Calculated properties

We ran MACE-MPA-0 (machine-learned potential) on BaGaZn in P4/nmm and found that its bulk modulus is 20 GPa. When HLiRb2Te in P4/mmm is calculated with PBEsol, the mean electron mass is 0.48 m_e. We ran LDA on chalcopyrite GeSb2Zn in I-42d ((001) biaxial strain, ε = -3%) and found that its lowest optical phonon at the zone centre (negative if imaginary) is 47.87 cm⁻¹. We ran r²SCAN+D3(BJ)-ATM on ordered In0.25Al0.75Sb in Pmm2 and found that its volume is 30.4 Å³/atom.